Computed values

Calculations on triclinic CuSeO<sub>4</sub> (No. 2) with r2SCAN meta-GGA yield an rms vibrational amplitude of Cu in the a direction at 298 K of 0.105 angstrom, an rms displacement u<sub>rms</sub> of Cu along [010] at T = 298 K of 0.106 angstrom, a 298 K rms displacement ⟨u_c²⟩^(1/2) of copper atoms of 0.123 angstrom, an rms vibrational amplitude of Se in the a direction at 298 K of 0.092 angstrom, an rms displacement u<sub>rms</sub> of Se along [010] at T = 298 K of 0.093 angstrom and a 298 K rms displacement ⟨u_c²⟩^(1/2) of selenium atoms of 0.113 angstrom.